Computed values

We ran r2SCAN meta-GGA on Ba2Rh4InSb3 (P-4m2) and found that its N_5d(EF) of Ba in states/(eV·Ba atom) is 0.52, its N_4d(EF) of Rh in states/(eV·Rh atom) is 0.69, its N_5s(EF) of In in states/(eV·In atom) is 0.065, its N_5p(EF) of In in states/(eV·In atom) is 0.57, its N_5s(EF) of Sb in states/(eV·Sb atom) is 0.042 and its N_5p(EF) of Sb in states/(eV·Sb atom) is 0.48. We ran r2SCAN meta-GGA on tetragonal MnFeSn4 (I4/mcm, No. 140) and found that its calculated Eg (with SOC) is 0.00 eV. When trigonal ScCuBeP2 (P3m1, No. 156) is calculated with r2SCAN meta-GGA, the real dielectric function ε1(633 nm) is 11 and the imaginary part of the dielectric function at 633 nm is 17. When rhombohedral Ca2Pd5Au12 (R-3m, No. 166) is calculated with r2SCAN meta-GGA, the Fermi-level density of states is 0.31 per eV per atom. When CaLaFeMoO6 (Pc) is calculated with r2SCAN+U shifted to the HSE06 gap, the long-wavelength refractive index is 2.51, the ion-clamped dielectric constant is 6.30, the optical constant n at 589 nm is 1.99, the Δn(λ → ∞) is 0.127, the double refraction for 589 nm light is 0.485 and the direct absorption edge (α = 1 μm⁻¹) is 1.33 eV. We ran r2SCAN meta-GGA on tetragonal HfV4Mo5 (P4/mmm, No. 123) and found that its number of electrons in occupied 5d states per Hf atom is 3.0, its DOS-weighted average of E − EF over occupied Hf 5d states is -1.92 eV, its number of electrons in occupied 3d states per V atom is 3.9, its DOS-weighted average of E − EF over occupied V 3d states is -1.57 eV, its number of electrons in occupied 4d states per Mo atom is 5.4 and its DOS-weighted average of E − EF over occupied Mo 4d states is -2.04 eV. When rhombohedral EuZrAs2 (R-3m, No. 166) is calculated with r2SCAN meta-GGA, the Im ε_inter at ħω = 3 eV is 7.9 and the Im ε_inter at ħω = 5 eV is 10. We ran r2SCAN+U on triclinic Ac2NiOsO8 (P-1, No. 2) and found that its electron effective mass is 1.60 m_0. We ran r2SCAN+rVV10 on rhombohedral Ti3VSe8 (R-3m, No. 166) and found that its Fermi-level density of states is 0.32 per eV per atom. When tetragonal La2ThPN5 (I4/mcm, No. 140) is calculated with r2SCAN + SOC, the spin-splitting energy ΔE (VB) is 0.00 meV, the valence-band spin-splitting coefficient α is 0.00 eV Å, the spin splitting of the conduction band is 0.00 meV and the conduction band spin splitting parameter αc is 0.00 eV Å. We ran r2SCAN+rVV10 on rhombohedral Rb4NpPu3Te8 (R-3m, No. 166) and found that its volume magnetization μ0M is 0.36 T. We ran r2SCAN+rVV10 shifted to the HSE06 gap on triclinic SeS2 (P1, No. 1) and found that its n(589 nm) at 18° from the a axis is 2.58, its refractive index at 589 nm for light polarized at 45° to b is 2.85 and its refractive index at 589 nm at 16° to the c axis is 3.49. We ran r2SCAN shifted to the HSE06 gap on orthorhombic Pb2OBrF (Cmme, No. 67) and found that its direct absorption edge (α = 1 μm⁻¹) is 3.67 eV, its calculated energy difference ΔE (absorption onset minus band gap) is 0.46 eV, its direct absorption edge (α = 10 μm⁻¹) is 4.47 eV, its α at 589 nm (direct transitions only) is 0.00 per μm and its ideal solar cell efficiency for a 0.5 μm thick absorber with direct absorption only is 0.6 %. When cubic La6Al2N (Fm-3m, No. 225) is calculated with r2SCAN meta-GGA, the elastic constant C11 is 60.8 GPa, the elastic constant C12 is 32.5 GPa and the elastic constant C44 is 27.5 GPa. We ran r2SCAN meta-GGA on rhombohedral Li(O2)4 (R-3m, No. 166) and found that its Im ε_inter at ħω = 3 eV is 1.9 and its Im ε_inter at ħω = 5 eV is 0.00. When Y3GaC (Imma) is calculated with r2SCAN meta-GGA, the mean atomic volume is 22.7 Å^3/atom. When monoclinic Mg2Ni2RhO6 (C2/m, No. 12) is calculated with r2SCAN+U, the mean atomic volume is 10.0 Å^3/atom. We ran r2SCAN meta-GGA on tetragonal La2MgIr4Sb3 (P-4m2, No. 115) and found that its abs(CQ) for Mg is 0.851 MHz and its Mg NQR frequency ν_NQR (highest line) is 0.255 MHz. When Hf3Fe2Ag (P4/mmm) is calculated with r2SCAN meta-GGA, the Hf–Fe nearest-neighbor distance is 2.68 Å and the Hf–Ag nearest-neighbor distance is 3.00 Å. We ran r2SCAN meta-GGA on HgAsP (P1) and found that its effective hole mass 15° away from the [110] direction is 0.29 m_0, its effective hole mass 17° away from the [1−10] direction is 0.63 m_0 and its hole effective mass at 10° from the normal to the ab plane is 0.79 m_0. We ran r2SCAN meta-GGA on orthorhombic Cu3TaS4 (Pmn21, No. 31) and found that its electron effective mass for density of states calculations is 5.3 m_0, its electron effective density of states (Nc) at 300 K is 3e+20 per cm³, its CB1–CB2 separation is 0.00 eV, its hole mass is 0.96 m_0, its valence band DOS mass is 0.93 m_0 and its NV (300 K) is 2.2e+19 per cm³. We ran r2SCAN+U on CuNiCrO4 (Imma) and found that its ΔHf is -1.46 eV/atom. When antimony-121 Mössbauer spectra of tetragonal SrCu2Sb2 (P4/nmm, No. 129) is calculated with r2SCAN meta-GGA, the mean isomer shift δ with respect to InSb is 0.29 mm/s. When rhombohedral SrCa2Pd6Pt3 (R-3m, No. 166) is calculated with r2SCAN meta-GGA, the CIELAB lightness L* is 81, the CIELAB a* is 0.00, the colour coordinate b* is 5 and the chroma in the CIE L*a*b* colour space is 5.